First-principles data

When a Ga atom (neighbours O at 1.88, 1.90, 1.95 and 2.01 Å; H at 1.67 Å; nearest metal In at 2.95 Å; 1.67 Å from the defect) at an O vacancy holding two H (charge 0; as two H on metals; the missing O was bonded to 2 In, 1 Ga and 1 Zn; nearest metals Ga at 2.1 Å, In at 2.2 Å, Zn at 2.3 Å, In at 2.5 Å and Zn at 3.2 Å) in amorphous InGaZnO4 is calculated with HSE06 ΔSCF on r2SCAN geometries (remark: not checked against measurements; a learned potential made the glass), the Ga 2p binding energy relative to the average for gallium in the defect-free film is 0.06 eV.
We ran HSE06 ΔSCF on r2SCAN geometries on a Ga atom (neighbours O at 1.90, 1.96, 1.98, 2.05, 2.09 and 2.11 Å; nearest metal In at 3.01 Å) in amorphous In-Ga-Zn oxide (In:Ga:Zn = 4:1:1) (defect-free, quenched sample 3) (remark: not checked against measurements; a learned potential made the glass) and found that its Ga 2p binding energy relative to the average for gallium in the defect-free film is -0.10 eV.
We ran PBEsol ΔSCF on r2SCAN geometries on a Hᵢ-Hᵢ pair in AsGa (charge 0, atom: Ga with 4 As at 2.44 to 2.49 Å, 2.3 Å from the defect) (remark: such values missed their lab check, which had only other elements; one k-point can split like atoms by about 0.3 eV) and found that its Ga 2p core-level binding energy shift from the defect-free crystal is -0.01 eV.
We ran r2SCAN ΔSCF on a Ga atom (neighbours O at 1.92, 1.93, 1.96 and 1.99 Å; H at 1.62 Å; nearest metal Zn at 2.97 Å; 1.62 Å from the defect) at an O vacancy holding two H (charge 0; as two H on metals; the missing O was bonded to 1 Ga and 3 Zn; nearest metals Zn at 1.6 Å, Ga at 1.9 Å, Zn at 1.9 Å, Zn at 3.0 Å and Zn at 3.2 Å) in a-GaZnO (Ga:Zn = 1:2) (remark: not checked against measurements; a learned potential made the glass) and found that its Ga 2p binding energy relative to the average for gallium in the defect-free film is -0.23 eV.
When a vacancy of O next to interstitial H in β-Ga2O3 [C2/m] (charge +1, on the O site with 3 Ga at 1.84 to 1.94 Å, atom: Ga with 1 H at 1.62 Å and 3 O at 1.84 to 1.86 Å, 1.6 Å from the defect) is calculated with PBEsol ΔSCF on r2SCAN geometries (remark: such values missed their lab check, which had only other elements; the H fills the vacancy), the ΔEB(Ga 2p) relative to the same site in the perfect lattice is 0.40 eV and the Ga 2p binding energy minus its site-averaged value in the defect-free lattice is 0.47 eV.
We ran LAK ΔSCF on r2SCAN geometries on a Ga atom (neighbours O at 1.85, 1.86, 1.87 and 1.90 Å; nearest metal Zn at 2.85 Å; 2.44 Å from the defect) at interstitial H (charge +1; as a hydroxyl; nearest metals Ga at 2.4 Å, Zn at 2.6 Å, Zn at 2.8 Å, Ga at 2.8 Å and In at 3.0 Å) in amorphous In-Ga-Zn oxide (In:Ga:Zn = 1:1:2) (remark: not checked against measurements; a learned potential made the glass; without the cell's charged background, about 0.2 eV higher per unit of positive charge) and found that its Ga 2p binding energy relative to the average for gallium in the defect-free film is 0.25 eV.
When the metal atom (of those within 4 Å) whose 1s level changes most at an O vacancy (charge +2) in amorphous indium gallium zinc oxide with an atomic ratio of In:Ga:Zn = 1:3:2 is calculated with LAK ΔSCF on r2SCAN geometries (remark: not checked against measurements; a learned potential made the glass; without the cell's charged background, about 0.2 eV higher per unit of positive charge; some sites include a lasting rearrangement of the glass), the Ga 2p XPS binding-energy shift from the element's average in the defect-free film (mean over 7 Ga-occupied sites) is 0.68 eV, the min. ΔBE(Ga 2p) (7 Ga sites, vs. mean Ga BE of the defect-free film) is 0.39 eV and the maximum ΔEB(Ga 2p) over 7 Ga-occupied sites, referenced to the mean for Ga in the defect-free film is 0.89 eV.
We ran r2SCAN ΔSCF on F on N's site next to F on N's site in wurtzite GaN [P63mc] (charge +2, atom: Ga with 2 N at 1.92 to 1.93 Å, 1 F at 2.03 Å and 1 Ga at 2.45 Å, 1.6 Å from the defect) (remark: such values missed their lab check, which had only other elements) and found that its Ga 2p core-level binding energy shift from the defect-free crystal is 1.02 eV, its Ga 2p BE shift due to initial-state effects, relative to the perfect lattice is 1.26 eV and its core-hole screening component of the gallium 2p XPS chemical shift vs. the defect-free crystal is -0.24 eV.
We ran HSE06 ΔSCF on a Ga atom (bonded to 3 O at 1.86 to 1.90 Å and 1 N at 1.96 Å; bonded to the added N; 0.3 Å into the amorphous InGaZn4O7 from the interface) at an O vacancy with added NH (charge +4; 0.4 Å into the amorphous InGaZn4O7 from the interface) in a stack of HfO₂ on InGaZn₄O₇ (both amorphous) (remark: atoms' shifts narrowly missed their lab check; one small model of the interface; includes a wider rearrangement of the stack; atoms move off their sites; the passivant doesn't stay bonded at the defect) and found that its Ga 2p binding energy shift relative to the average inside the defect-free amorphous InGaZn₄O₇ is 0.42 eV.
We ran PBEsol ΔSCF on HSE06 geometries on a Ga atom (bonded to 3 O at 1.87 to 1.94 Å and 1 In at 2.70 Å; 1.7 Å from the defect's centre; 6.8 Å into the amorphous InGaZnO4 from the interface) at an O vacancy (charge 0; 5.2 Å into the amorphous InGaZnO4 from the interface) in a stack of HfO₂ on InGaZnO₄ (both amorphous) (remark: atoms' shifts narrowly missed their lab check; one small model of the interface) and found that its Ga 2p BE shift vs. the same atom without the defect is -0.37 eV, its initial-state part of the defect-induced Ga 2p BE shift (same atom, with vs. without the defect) is 0.27 eV and its final-state contribution to the Ga 2p core-level shift relative to the same atom without the defect is -0.64 eV.
We ran LAK ΔSCF on r2SCAN geometries on a Ga atom (neighbours O at 1.79, 1.88 and 2.00 Å; H at 1.53 Å; nearest metal Ga at 3.01 Å; 1.53 Å from the defect) at an O vacancy holding one H (charge +1; as H on metal; the missing O was bonded to 3 Ga; nearest metals Ga at 2.0 Å, Ga at 2.2 Å, Ga at 2.7 Å, Ga at 3.0 Å and Ga at 3.3 Å) in a-InGaO (In:Ga = 1:5) (remark: not checked against measurements; a learned potential made the glass; includes a lasting rearrangement of the glass; without the cell's charged background, about 0.2 eV higher per unit of positive charge) and found that its Ga 2p binding energy relative to the average for gallium in the defect-free film is -0.34 eV.
We ran r2SCAN ΔSCF on a Ga atom (neighbours O at 1.82, 1.85 and 1.86 Å; H at 1.60 Å; nearest metal Zn at 3.10 Å; 1.6 Å from the defect) at an O vacancy holding one H (charge +1; as H on metal; the missing O was bonded to 2 Ga and 2 Zn; nearest metals Ga at 1.9 Å, Zn at 2.0 Å, Zn at 2.3 Å, Ga at 2.4 Å and Ga at 3.2 Å) in a-GaZnO (Ga:Zn = 5:1) (remark: not checked against measurements; a learned potential made the glass; without the cell's charged background, about 0.2 eV higher per unit of positive charge) and found that its Ga 2p binding energy relative to the average for gallium in the defect-free film is 0.24 eV.
When a Ga atom (with a share of the trapped electrons; neighbours O at 1.83, 1.86 and 1.89 Å; nearest metal In at 2.70 Å; 4.4 Å from the defect) at interstitial H (charge -1; as a hydroxyl; nearest metals In at 2.6 Å, Ga at 2.6 Å, In at 2.6 Å, Ga at 2.9 Å and Ga at 3.3 Å) in amorphous indium gallium zinc oxide with an atomic ratio of In:Ga:Zn = 1:2:1 is calculated with r2SCAN ΔSCF (remark: not checked against measurements; a learned potential made the glass; metals trap two of the electrons, and in HSE06 such forms are almost never as stable as charge +1; includes a lasting rearrangement of the glass; without the cell's charged background, about 0.2 eV higher per unit of positive charge), the Ga 2p binding energy relative to the average for gallium in the defect-free film is -0.10 eV.
We ran PBEsol ΔSCF on HSE06 geometries on a Ga atom (bonded to 3 O at 1.83 to 1.86 Å and 1 In at 2.71 Å; 1.8 Å from the defect's centre; 1.1 Å into the amorphous In3GaZn2O8 from the interface) at an O vacancy (charge 0; 0.1 Å into the amorphous In3GaZn2O8 from the interface) in a stack of Al₂O₃ on In₃GaZn₂O₈ (both amorphous) (remark: atoms' shifts narrowly missed their lab check; one small model of the interface; not converged with the cell's size) and found that its Ga 2p binding energy shift relative to the average inside the defect-free amorphous In₃GaZn₂O₈ is -0.50 eV, its initial-state term of the Ga 2p XPS chemical shift, measured from the mean peak position within the amorphous In₃GaZn₂O₈ layer of the model without the defect is -0.04 eV and its Ga 2p final-state shift, referenced to the mean peak position in the interior of the pristine amorphous In₃GaZn₂O₈ is -0.46 eV.
When a Ga atom (neighbours O at 1.83, 1.86, 1.87 and 1.88 Å; nearest metal In at 2.96 Å) in amorphous indium gallium zinc oxide with an atomic ratio of In:Ga:Zn = 1:1:4 (non-defective cell, melt-quench realization 4) is calculated with LAK ΔSCF on r2SCAN geometries (remark: not checked against measurements; a learned potential made the glass), the Ga 2p binding energy relative to the average for gallium in the defect-free film is -0.25 eV.
When a Ga atom (bonded to 1 H at 1.55 Å, 1 O at 1.91 Å and 2 As at 2.46 to 2.58 Å; 0.5 Å into the In0.5Ga0.5As from the interface) in a stack of Al₂O₃/cation-terminated In₀.₅Ga₀.₅As(001) is calculated with PBEsol ΔSCF on HSE06 geometries (remark: atoms' shifts narrowly missed their lab check; one small model of the interface; the alloy is an ordered stand-in), the gallium 2p binding energy minus its average over the interior of the In₀.₅Ga₀.₅As is -0.05 eV, the initial-state contribution to the Ga 2p core-level shift relative to the mean line inside the In₀.₅Ga₀.₅As is -0.46 eV and the electronic relaxation contribution to the Ga 2p BE shift from the average over interior gallium atoms of the In₀.₅Ga₀.₅As is 0.41 eV.
We ran r2SCAN ΔSCF on a Ga atom (neighbours O at 1.84, 1.84 and 1.88 Å; H at 1.59 Å; nearest metal Ga at 3.00 Å; 1.59 Å from the defect) at an O vacancy holding two H (charge 0; as two H on metals; the missing O was bonded to 2 In, 1 Ga and 1 Zn; nearest metals Zn at 1.9 Å, Ga at 2.1 Å, In at 2.5 Å, In at 3.1 Å and In at 3.6 Å) in amorphous indium gallium zinc oxide with an atomic ratio of In:Ga:Zn = 3:2:1 (remark: not checked against measurements; a learned potential made the glass) and found that its Ga 2p binding energy relative to the average for gallium in the defect-free film is -0.15 eV.
When a Ga atom (with a share of the trapped electrons; neighbours O at 1.86, 1.87 and 1.90 Å; nearest metal In at 2.57 Å; 1.85 Å from the defect) at an O vacancy holding one H (charge -1; as H on metal; the missing O was bonded to 2 In, 1 Ga and 1 Zn; nearest metals Ga at 1.9 Å, Zn at 1.9 Å, In at 2.1 Å, In at 2.3 Å and In at 3.7 Å) in amorphous In-Ga-Zn oxide (In:Ga:Zn = 3:1:2) is calculated with LAK ΔSCF on r2SCAN geometries (remark: not checked against measurements; a learned potential made the glass; metals trap two of the electrons, and in HSE06 such forms are almost never as stable as charge +1; without the cell's charged background, about 0.2 eV higher per unit of positive charge), the Ga 2p binding energy relative to the average for gallium in the defect-free film is -0.47 eV.
When a Ga atom (neighbours O at 1.85, 1.89, 1.89 and 2.02 Å; H at 1.76 Å; nearest metal In at 2.91 Å; 1.76 Å from the defect) at interstitial H (charge -1; as H on metal; nearest metals Ga at 1.8 Å, In at 2.0 Å, In at 2.7 Å, In at 3.1 Å and In at 3.4 Å) in a-InGaO (In:Ga = 1:1) is calculated with LAK ΔSCF on r2SCAN geometries (remark: not checked against measurements; a learned potential made the glass; usually not the lowest form at this charge; includes a lasting rearrangement of the glass; without the cell's charged background, about 0.2 eV higher per unit of positive charge), the Ga 2p binding energy relative to the average for gallium in the defect-free film is -0.41 eV.
We ran r2SCAN ΔSCF on a metal with a share of the trapped electrons at an O vacancy (charge 0) in amorphous indium gallium zinc oxide with an atomic ratio of In:Ga:Zn = 2:1:2 (remark: not checked against measurements; a learned potential made the glass; some sites may ionize in a larger cell) and found that its Ga 2p XPS binding-energy shift from the element's average in the defect-free film (mean over 11 Ga-occupied sites) is -0.26 eV, its min. ΔBE(Ga 2p) (11 Ga sites, vs. mean Ga BE of the defect-free film) is -0.92 eV, its maximum ΔEB(Ga 2p) over 11 Ga-occupied sites, referenced to the mean for Ga in the defect-free film is 0.14 eV, its 1σ width of the Ga 2p core-level shift (CLS) distribution for the 11 sites where that species is Ga is 0.29 eV, its Ga 2p XPS binding-energy shift from the element's average in the defect-free film (mean over the 8 sites 3-fold coordinated by O) is -0.29 eV and its Ga 2p XPS binding-energy shift from the element's average in the defect-free film (mean over the 3 sites 4-fold coordinated by O) is -0.16 eV.
When a Ga atom (neighbours O at 1.87, 1.89 and 1.90 Å; H at 1.55 Å; nearest metal In at 3.02 Å; 1.55 Å from the defect) at interstitial H (charge -1; as H on metal; nearest metals Ga at 1.5 Å, In at 3.0 Å, In at 3.0 Å, Ga at 3.1 Å and Ga at 3.2 Å) in a-InGaO (In:Ga = 1:2) is calculated with r2SCAN ΔSCF (remark: not checked against measurements; a learned potential made the glass; usually not the lowest form at this charge; without the cell's charged background, about 0.2 eV higher per unit of positive charge), the Ga 2p binding energy relative to the average for gallium in the defect-free film is 0.01 eV.
When a Ga_In-V_In pair in bixbyite In₂O₃ [Ia3̄, cubic] (charge -3, on the In site with 6 O at 2.18 Å and the In site with 6 O at 2.13 to 2.23 Å, atom: Ga with 6 O at 1.87 to 2.21 Å, part of the defect) is calculated with r2SCAN ΔSCF (remark: such values missed their lab check, which had only other elements), the Ga 2p core-level binding energy shift relative to substitutional Ga on the In site in charge state 0 is -0.92 eV, the initial-state term of ΔEB(Ga 2p) (reference: Ga on the In site, defect charge 0) is -0.91 eV and the Ga 2p XPS shift due to final-state effects (referenced to gallium substituting for indium in the 0 charge state) is -0.01 eV.
When Ga on Si's site next to interstitial C in diamond cubic Si [Fd-3m] (charge -1, atom: Ga with 4 Si at 2.40 to 2.60 Å, part of the defect) is calculated with HSE06 ΔSCF on r2SCAN geometries (remark: such values missed their lab check, which had only other elements; one k-point can split like atoms by about 0.3 eV), the Ga 2p core-level binding energy shift relative to substitutional Ga on the Si site in charge state -1 is 0.49 eV.
When Zn_Ga in CuAu-I ordered In₀.₅Ga₀.₅As [P4̄m2, tetragonal] (In and Ga in alternate (001) planes (the real alloy is mostly random), charge -1, atom: Ga with 4 As at 2.44 to 2.49 Å, 4.2 Å from the defect) is calculated with HSE06 ΔSCF on r2SCAN geometries (remark: such values missed their lab check, which had only other elements; one k-point can split like atoms by about 0.3 eV), the Ga 2p core-level binding energy shift from the defect-free crystal is -0.27 eV.
When a Ga atom (bonded to 1 H at 1.61 Å and 3 N at 1.96 to 1.98 Å; 0.6 Å into the Al0.25Ga0.75N from the interface at the metal face (0001) of Al0.25Ga0.75N) in a stack of Al₀.₂₅Ga₀.₇₅N capped with Si₃N₄ on its polar surfaces is calculated with PBEsol ΔSCF on HSE06 geometries (remark: atoms' shifts narrowly missed their lab check; one small model of the interface), the gallium 2p binding energy minus its average over the interior of the Al₀.₂₅Ga₀.₇₅N is -0.09 eV, the initial-state contribution to the Ga 2p core-level shift relative to the mean line inside the Al₀.₂₅Ga₀.₇₅N is -0.03 eV and the electronic relaxation contribution to the Ga 2p BE shift from the average over interior gallium atoms of the Al₀.₂₅Ga₀.₇₅N is -0.06 eV.
We ran HSE06 ΔSCF on a Ga atom (bonded to 4 N at 1.92 to 1.95 Å; 3.8 Å from the defect's centre; 4.2 Å into the GaN from the interface at the N face (000-1) of GaN) at interstitial H (charge -1; 5.5 Å into the GaN from the interface at the Ga face (0001) of GaN) in a stack of pseudomorphic Al0.25Ga0.75N on GaN(0001) (remark: atoms' shifts narrowly missed their lab check; one small model of the interface; the alloy is an ordered stand-in) and found that its Ga 2p core-level shift (CLS) from the mean binding energy inside the GaN in the absence of the defect is -0.48 eV.
When a Ga atom (bonded to 3 O at 1.82 to 1.84 Å and 1 N at 1.86 Å; bonded to the added N; 6.8 Å into the amorphous InGa3Zn2O8 from the interface) at an O vacancy with added N (charge -1; 6.2 Å into the amorphous InGa3Zn2O8 from the interface) in a stack of HfO₂ on InGa₃Zn₂O₈ (both amorphous) is calculated with r2SCAN ΔSCF on HSE06 geometries (remark: atoms' shifts narrowly missed their lab check; one small model of the interface; includes a wider rearrangement of the stack), the Ga 2p BE shift vs. the same atom without the defect is -0.84 eV.
When a Ga atom (with a share of the trapped electrons; neighbours O at 1.86, 1.91, 2.05 and 2.08 Å; nearest metal Zn at 2.35 Å; 1.82 Å from the defect) at an O vacancy (charge 0; the missing O was bonded to 1 Ga and 2 Zn; nearest metals Zn at 1.3 Å, Ga at 1.8 Å, Zn at 2.8 Å, Ga at 3.0 Å and Zn at 3.1 Å) in a-GaZnO (Ga:Zn = 2:1) is calculated with r2SCAN ΔSCF (remark: not checked against measurements; a learned potential made the glass; includes a lasting rearrangement of the glass), the Ga 2p binding energy relative to the average for gallium in the defect-free film is -1.35 eV.
When a Ga atom (neighbours O at 1.86, 1.88, 1.89, 2.02 and 2.08 Å; nearest metal Ga at 3.03 Å; 2.83 Å from the defect) at interstitial H (charge +1; as a hydroxyl; nearest metals Ga at 2.5 Å, In at 2.7 Å, Ga at 2.8 Å, Zn at 2.8 Å and In at 2.9 Å) in amorphous In-Ga-Zn oxide (In:Ga:Zn = 2:2:1) is calculated with HSE06 ΔSCF on r2SCAN geometries (remark: not checked against measurements; a learned potential made the glass; without the cell's charged background, about 0.2 eV higher per unit of positive charge), the Ga 2p binding energy relative to the average for gallium in the defect-free film is 0.67 eV.
When a Ga atom (with a share of the trapped electrons; neighbours O at 1.86, 1.91 and 1.95 Å; nearest metal In at 2.60 Å; 2.54 Å from the defect) at an O vacancy holding one H (charge -1; as H on metal; the missing O was bonded to 2 In, 1 Ga and 1 Zn; nearest metals In at 2.0 Å, Zn at 2.0 Å, Ga at 2.5 Å, In at 2.6 Å and Zn at 3.1 Å) in amorphous indium gallium zinc oxide with an atomic ratio of In:Ga:Zn = 1:3:6 is calculated with HSE06 ΔSCF on r2SCAN geometries (remark: not checked against measurements; a learned potential made the glass; the structure isn't a minimum in HSE06; metals trap two of the electrons, and in HSE06 such forms are almost never as stable as charge +1; includes a lasting rearrangement of the glass; without the cell's charged background, about 0.2 eV higher per unit of positive charge), the Ga 2p binding energy relative to the average for gallium in the defect-free film is -0.56 eV.
When a Ga atom (neighbours O at 1.81, 1.83, 1.85 and 1.88 Å; nearest metal In at 3.20 Å; 3.94 Å from the defect) at an O vacancy (charge +2; the missing O was bonded to 3 In and 1 Ga; nearest metals Ga at 2.1 Å, In at 2.4 Å, In at 2.6 Å, Ga at 3.2 Å and In at 3.3 Å) in a-InGaO (In:Ga = 2:1) is calculated with HSE06 ΔSCF on r2SCAN geometries (remark: not checked against measurements; a learned potential made the glass; without the cell's charged background, about 0.2 eV higher per unit of positive charge), the Ga 2p binding energy relative to the average for gallium in the defect-free film is -0.16 eV.
When a Ga atom (bonded to 2 O at 1.85 to 1.95 Å and 2 As at 2.46 to 2.48 Å; 0.5 Å into the GaAs from the interface) in a stack of Al₂O₃/GaAs(001) stack (Ga-terminated substrate) is calculated with PBEsol ΔSCF on HSE06 geometries (remark: atoms' shifts narrowly missed their lab check; one small model of the interface), the gallium 2p binding energy minus its average over the interior of the GaAs is 0.32 eV, the initial-state contribution to the Ga 2p core-level shift relative to the mean line inside the GaAs is -0.31 eV and the electronic relaxation contribution to the Ga 2p BE shift from the average over interior gallium atoms of the GaAs is 0.63 eV.